Simulation summary

* ZnInGaO4 (No. 160), substitutional titanium on the indium site, ordered host, 1×10²⁰ defects per cm³ in charge state +1, at 300 K, within the RTA, excluding free-carrier scattering: HSE06 (partly with r²SCAN force constants) + T-matrix and Boltzmann transport (remark: the same calculation in r2SCAN missed its lab check on dopants that give free carriers; the defect's scattering is probably a little low; the real, disordered material conducts heat much less well) phonon mean free path at 50% cumulative thermal conductivity 190 nm
* monoclinic ZrO2 (P21/c), F on O's site, threefold O site, charge +1, no free-carrier scattering, 1e20 defects/cm³, 300 K, relaxation-time approximation: HSE06 (partly with r²SCAN force constants) + T-matrix and Boltzmann transport (remark: the same calculation in r2SCAN missed its lab check on dopants that give free carriers; the defect's scattering is probably a little low; the host's anharmonic force constants fit less well than usual) phonon mean free path at 50% cumulative thermal conductivity 27 nm